Simulation summary

amorphous indium gallium zinc oxide with an atomic ratio of In:Ga:Zn = 1:4:1, O atom (bonded to 3 Ga; 2.94 Å from the defect) at an O vacancy (charge 0; the missing O was bonded to 3 Ga; nearest metals Ga at 2.2 Å, Ga at 2.3 Å, Ga at 2.3 Å, Zn at 2.8 Å and Ga at 3.1 Å)
functional: DFT-r2SCAN
remark: such values missed their lab check; a learned potential made the glass; includes a lasting rearrangement of the glass
nuclear quadrupole coupling constant C_Q of ¹⁷O: 6.32 MHz
electric field gradient asymmetry parameter: 0.40

low-density amorphous InGaZnO4 (5.53 g/cm³), O atom (bonded to 1 In, 1 Ga and 1 Zn; to 1 In, 1 Ga and 2 Zn without the defect; 2.25 Å from the defect) at an O vacancy (charge +2; the missing O was bonded to 1 In, 1 Ga and 2 Zn; nearest metals Zn at 1.5 Å, Ga at 2.3 Å, In at 2.4 Å, Ga at 3.2 Å and Zn at 3.3 Å)
functional: HSE06 on r2SCAN geometries
remark: such values missed their lab check; a learned potential made the glass
nuclear quadrupole coupling constant C_Q of ¹⁷O: 4.09 MHz

amorphous In-Ga-O with In:Ga = 1:2, O atom (bonded to 3 Ga; to 1 In and 2 Ga without the defect; 3.50 Å from the defect) at an O vacancy holding two H (charge +2; as one H on metal and a hydroxyl; the missing O was bonded to 2 In and 1 Ga; nearest metals Ga at 1.9 Å, In at 2.3 Å, In at 2.4 Å, In at 3.4 Å and Ga at 3.5 Å)
functional: LAK on r2SCAN geometries
remark: such values missed their lab check; a learned potential made the glass; includes a lasting rearrangement of the glass
nuclear quadrupole coupling constant C_Q of ¹⁷O: 4.43 MHz

amorphous Ga-Zn-O with Ga:Zn = 1:1, O atom (bonded to 1 Ga and 2 Zn; 3.39 Å from the defect) at an O vacancy (charge 0; the missing O was bonded to 2 Ga and 1 Zn; nearest metals Ga at 1.5 Å, Ga at 1.7 Å, Ga at 3.5 Å, Ga at 3.6 Å and Zn at 3.6 Å)
functional: DFT-r2SCAN
remark: such values missed their lab check; a learned potential made the glass; includes a lasting rearrangement of the glass
nuclear quadrupole coupling constant C_Q of ¹⁷O: 4.56 MHz
electric field gradient asymmetry parameter: 0.79